Simulation summary

At the PBEsol level, the (001) facet of CrB-type MnB (17.6-Å-thick slab) shows a surface energy of 3.5 J/m².
At the HSE06 level, the Vac_F⁰ defect in CeSF (space group P4/nmm) (supercell of 24 atoms) (remark: doubtful: the cells may be in different spin or electronic states, so their differences needn't come from the stated change) shows a density of states within about 0.4 eV of the Fermi energy of 0.060 states/eV per atom, a spin polarization near EF of 56.36 % and a maximum site-projected spin moment of 0.985 μB.
At the PBEsol level, SrAuP (space group P213) (remark: without LO-TO splitting) shows a highest-frequency Γ mode without LO–TO splitting of 311 cm-1.
At the PBEsol level, the Mn_Zr defect (site 1 of 3) in zirconium niobium carbide Zr6NbC7 (space group R-3m) (1/18 substitution) shows a lattice parameter along the a axis of 3.262 angstrom, a c-axis lattice parameter of 55.96 angstrom, a ⟨d⟩ from the doped site to its 6 NNs of 2.244 angstrom and a per-atom volume change ΔV/V0 of -1.418 %.
At the r2SCAN level, the (100) surface of TiVO4 (space group Pmma) (7.6 Å film) shows an electron work function of 5.1 eV.
According to r2SCAN, W5Mo (space group C2/m) has an atomic volume of 16 A^3/atom.
At the OFR2 level, the B_i⁰ defect in AgCu4Al3 intermetallic (space group Pmma) (supercell of 32 atoms) shows a density of states within about 0.4 eV of the Fermi energy of 0.220 states/eV per atom.
According to TASK, the (110) surface of Li4UO5 (space group I4/m) (4.7 Å film) has an electron affinity of 2.6 eV.